| formula | system | theory | remark | result |
|---|---|---|---|---|
| bare ruthenium(0001) | TaCl5 adsorbed on a full inhibitor layer of butanethiol (bound by BuSH → C4H9S* + ½ H2; 5.7 per nm²), surface cell area 1.57 nm² | transition-state theory on r2SCAN+rVV10 | not checked against measurements; with estimated vibrations | Arrhenius desorption activation energy of the intact molecule at 400 °C 0.52 eV; 250 °C rate constant for desorption as the intact molecule, as log10(k/s⁻¹) 11.6; 400 °C rate constant for desorption as the intact molecule, as log10(k/s⁻¹) 12.8 |
| TiN (100), bare | Co(CO)3(NO) adsorbed, surface cell area 1.16 nm² | transition-state theory on r2SCAN+rVV10 | not checked against measurements; its electronic state is in doubt; the adsorbed molecule has a nearly broken bond | Arrhenius desorption activation energy of the intact molecule at 250 °C 2.63 eV; log10(ν_des / s⁻¹) for desorption of the intact molecule at 250 °C 20.1; 150 °C rate constant for desorption as the intact molecule, as log10(k/s⁻¹) -11.2; 250 °C rate constant for desorption as the intact molecule, as log10(k/s⁻¹) -5.2; 350 °C rate constant for desorption as the intact molecule, as log10(k/s⁻¹) -1.1; 450 °C rate constant for desorption as the intact molecule, as log10(k/s⁻¹) 1.8 |
| amorphous SiO2 with 4.1 OH per 100 Å² of surface | bis(1-dimethylamino-2-propoxo)copper adsorbed, surface cell area 1.45 nm² | transition-state theory on ωB97M-V//r2SCAN+rVV10 | not checked against measurements; one patch of a glass that a learned potential made; the slab has a lower form | Arrhenius desorption activation energy of the intact molecule at 250 °C 1.98 eV; 150 °C rate constant for desorption as the intact molecule, as log10(k/s⁻¹) -3.6; 250 °C rate constant for desorption as the intact molecule, as log10(k/s⁻¹) 1.0; 350 °C rate constant for desorption as the intact molecule, as log10(k/s⁻¹) 4.0; 450 °C rate constant for desorption as the intact molecule, as log10(k/s⁻¹) 6.2 |
| amorphous HfO2 with 6.7 OH per 100 Å² of surface | H2O adsorbed on a full inhibitor layer of butyltrihydroxysilane (bound by Si(nBu)(OH)3 + OH* → SiC4H11O3* + H2O; 4.2 per nm²), surface cell area 1.19 nm² | transition-state theory on optB88-vdW//r2SCAN+rVV10 | r2SCAN+rVV10 missed its lab check on layers' densities and losses; one patch of a glass that a learned potential made; the reference surface relaxed to a lower form | Arrhenius desorption activation energy of the intact molecule at 250 °C 0.79 eV; 150 °C rate constant for desorption as the intact molecule, as log10(k/s⁻¹) 7.0; 250 °C rate constant for desorption as the intact molecule, as log10(k/s⁻¹) 8.8; 350 °C rate constant for desorption as the intact molecule, as log10(k/s⁻¹) 10.0; 450 °C rate constant for desorption as the intact molecule, as log10(k/s⁻¹) 10.9 |
| bare tungsten(110) | WF6 adsorbed on a full inhibitor layer of bis(dimethylamino)dimethylsilane (bound by SiMe2(NMe2)2 → SiC4H12N* + C2H6N*; 1.3 per nm²), less one molecule per cell,, surface cell area 1.48 nm² | transition-state theory on optB88-vdW//r2SCAN+rVV10 | not checked against measurements; with estimated vibrations | Arrhenius desorption activation energy of the intact molecule at 400 °C 2.41 eV; 250 °C rate constant for desorption as the intact molecule, as log10(k/s⁻¹) -5.6; 400 °C rate constant for desorption as the intact molecule, as log10(k/s⁻¹) -0.4; 550 °C rate constant for desorption as the intact molecule, as log10(k/s⁻¹) 2.9 |
| model Ru native oxide: disordered RuO2 overlayer on Ru(0001), 3.8 OH per nm² | bis(ethylcyclopentadienyl)ruthenium adsorbed on a full inhibitor layer of bis(dimethylamino)dimethylsilane (bound by SiMe2(NMe2)2 + H* → SiC4H12N* + C2H7N; 1.9 per nm²), less one molecule per cell,, surface cell area 1.57 nm² | transition-state theory on optB88-vdW//r2SCAN+rVV10 | not checked against measurements; its electronic state is in doubt; one patch of a glass that a learned potential made; with estimated vibrations | Arrhenius desorption activation energy of the intact molecule at 250 °C 1.07 eV; 150 °C rate constant for desorption as the intact molecule, as log10(k/s⁻¹) 5.4; 250 °C rate constant for desorption as the intact molecule, as log10(k/s⁻¹) 7.9; 350 °C rate constant for desorption as the intact molecule, as log10(k/s⁻¹) 9.6 |
| bare Cu(111) | dicarbonyl(cyclopentadienyl)cobalt adsorbed on a full inhibitor layer of acetylacetone (enol) (bound by Hacac → C5H7O2* + ½ H2; 2.7 per nm²), less one molecule per cell,, 1.48 nm² cell | transition-state theory on rev-vdW-DF2//r2SCAN+rVV10 | not checked against measurements; the inhibitors move aside, over an unknown barrier; with estimated vibrations | Arrhenius desorption activation energy of the intact molecule at 250 °C 0.86 eV; 150 °C rate constant for desorption as the intact molecule, as log10(k/s⁻¹) 7.4; 250 °C rate constant for desorption as the intact molecule, as log10(k/s⁻¹) 9.4; 350 °C rate constant for desorption as the intact molecule, as log10(k/s⁻¹) 10.7 |
| a-Si3N4 slab terminated by NH2 (4.3 nm⁻²) and NH (4.3 nm⁻²) | tetrakis(dimethylamido)hafnium adsorbed on a full inhibitor layer of phenol (bound by phenol → C6H5O* + H*; 1.7 per nm²), surface cell area 1.16 nm² | transition-state theory on HSE06-D3(BJ)//r2SCAN+rVV10 | not checked against measurements; one patch of a glass that a learned potential made; the slab has a lower form; with estimated vibrations | Arrhenius desorption activation energy of the intact molecule at 250 °C 1.13 eV; 150 °C rate constant for desorption as the intact molecule, as log10(k/s⁻¹) 5.6; 250 °C rate constant for desorption as the intact molecule, as log10(k/s⁻¹) 8.2; 350 °C rate constant for desorption as the intact molecule, as log10(k/s⁻¹) 9.9 |
| (OH + H)/Si(100)-(2×1) (1 OH and 1 H per dimer, all OH on the same side of the row) | HfCl4 adsorbed on a full inhibitor layer of (dimethylamino)trimethylsilane (bound by SiMe3(NMe2) + H* → SiC3H9* + C2H7N; 3.4 per nm²), less one molecule per cell,, surface cell area 1.18 nm² | transition-state theory on r2SCAN+rVV10 | not checked against measurements; with estimated vibrations | Arrhenius desorption activation energy of the intact molecule at 250 °C 0.98 eV; log10(ν_des / s⁻¹) for desorption of the intact molecule at 250 °C 18.2; 150 °C rate constant for desorption as the intact molecule, as log10(k/s⁻¹) 6.5; 250 °C rate constant for desorption as the intact molecule, as log10(k/s⁻¹) 8.8; 350 °C rate constant for desorption as the intact molecule, as log10(k/s⁻¹) 10.3 |
| amorphous Al2O3 with 7.2 OH per 100 Å² of surface | WCl5 adsorbed on a full inhibitor layer of acetylacetone (enol) (bound by Hacac + OH* → C5H7O2* + H2O; 3.6 per nm²), less one molecule per cell,, surface cell area 1.11 nm² | transition-state theory on r2SCAN+rVV10 | not checked against measurements; one patch of a glass that a learned potential made; the slab has a lower form; with estimated vibrations | Arrhenius desorption activation energy of the intact molecule at 400 °C 1.30 eV; 250 °C rate constant for desorption as the intact molecule, as log10(k/s⁻¹) 5.3; 400 °C rate constant for desorption as the intact molecule, as log10(k/s⁻¹) 8.1; 550 °C rate constant for desorption as the intact molecule, as log10(k/s⁻¹) 9.9 |
| OH-terminated a-MoO3 (4.1 OH/nm²) as a model for molybdenum native oxide | bis(ethylcyclopentadienyl)ruthenium adsorbed on a full inhibitor layer of ethanol (bound by EtOH + OH* → C2H5O* + H2O; 3.4 per nm²), less one molecule per cell,, surface cell area 1.46 nm² | transition-state theory on HSE06-D3(BJ)//r2SCAN+rVV10 | not checked against measurements; one patch of a glass that a learned potential made; the adsorbed precursor is ionized, so this holds only at about one per cell; with estimated vibrations | Arrhenius desorption activation energy of the intact molecule at 250 °C 1.17 eV; 150 °C rate constant for desorption as the intact molecule, as log10(k/s⁻¹) 4.3; 250 °C rate constant for desorption as the intact molecule, as log10(k/s⁻¹) 7.0; 350 °C rate constant for desorption as the intact molecule, as log10(k/s⁻¹) 8.8 |
| wurtzite CoO(0001) with 5.7 bridging OH per nm² (a model of cobalt's native oxide) | tetrakis(dimethylamido)hafnium adsorbed on a full inhibitor layer of 3-hexyne (bound by hexyne + H* → C6H11*; 2.8 per nm²), less one molecule per cell,, 1.40 nm² cell | transition-state theory on rev-vdW-DF2//r2SCAN+rVV10 | not checked against measurements; it binds more strongly between the inhibitors; rates may be too high at low temperature; this method nearly closes the oxide's gap; with estimated vibrations | Arrhenius desorption activation energy of the intact molecule at 250 °C 0.67 eV; 150 °C rate constant for desorption as the intact molecule, as log10(k/s⁻¹) 11.0; 250 °C rate constant for desorption as the intact molecule, as log10(k/s⁻¹) 12.6 |